Task: estimate the GGA-PBEsol result for InBPSb in R3m, No. 160 (at p = 3 GPa).
Answer: mean electron mass 0.30 m_e

Task: estimate the LDA result for HfSiC2 in P3m1, No. 156.
Answer: mean electron mass 0.59 m_e

Task: estimate the optB88-vdW result for TaNbO5 in P2/m, No. 10 (-2.4% biaxial strain parallel to (001)) (remark: doubtful).
Answer: mean electron mass 0.75 m_e

Task: estimate the r²SCAN result for Mg2HfSiO6 in R3, No. 146.
Answer: mean electron mass 0.63 m_e

Q: What does GGA-PBEsol give for Sn3Si2GeO12 in P2, No. 3 (at p = 2.5 GPa)?
A: The mean electron mass is 0.39 m_e.

Task: estimate the GGA-PBE result for Cu2ScGaO4 in P-31m.
Answer: mean electron mass 0.61 m_e

Task: estimate the mBJ result for In2Cd3SnO8 in Cm, No. 8.
Answer: mean electron mass 0.29 m_e

Task: estimate the GGA-PBEsol result for LuNbO4 in P-4m2, No. 115 (at p = 12 GPa) (remark: doubtful).
Answer: mean electron mass 0.57 m_e